Q: What does r2SCAN give for the (021) surface of Fe6Ga5 (C2/m)?
A: The surface formation energy is 1.75 J m⁻².

Task: estimate the r2SCAN result for the (111) surface plane of BaPdGa<sub>6</sub> (P4/mmm).
Answer: surface formation energy 0.89 J m⁻²

Q: What does r2SCAN give for the (10-10) surface of Hf2Sn (P63/mmc)?
A: The surface formation energy is 1.68 J m⁻².

Q: What does r2SCAN give for the (130) surface of Hf2ZrO (Cmmm)?
A: The surface formation energy is 1.97 J m⁻².

Task: estimate the r2SCAN+rVV10 result for the (310) surface plane of Hf<sub>3</sub>C<sub>2</sub>O (C2/m).
Answer: surface formation energy 2.10 J m⁻²

Task: estimate the r2SCAN result for the (111) surface plane of ZnCr<sub>5</sub>Se<sub>8</sub> (F-43m).
Answer: surface formation energy 0.69 J m⁻²

Task: estimate the PBEsol result for the (102) surface of Co4Be3B (P4/mmm).
Answer: surface formation energy 3.06 J m⁻²

Q: What does r2SCAN give for the (10-13) surface of Ta2Ni3Si (P63/mmc)?
A: The surface formation energy is 2.79 J m⁻².